DFT results

DFT (r2SCAN) run on orthorhombic K6Ir2O9 (Pmmn, #59) finished: largest atomic moment = 0.65 μB, magnetisation = 0.00 T, lead of parallel spins over the best other order = -5 meV per magnetic atom
DFT (r2SCAN) run on La3Y2Hf5N10 (R-3m) finished: elongation of the equilibrium shape = 1, flatness of the equilibrium shape = 1.01, share of the equilibrium shape on its main form of face = 94 %, mean surface energy of the equilibrium shape = 1.29 J/m², formation energy of a 5 nm particle = -1.710 eV per atom, sphericity of the equilibrium shape = 0.83
a learned potential (on structures that it relaxed and DFT didn't) run on orthorhombic BeCo2O4 (Pnma, #62), ion: Cu, by: interstitial, directions: 1 finished: migration barrier for interstitial Cu along the easiest path, by a learned potential = 1.35 eV
r²SCAN+rVV10 run on MgZnTe2 (I-42d), (100) surface finished: surface energy = 0.55 J/m²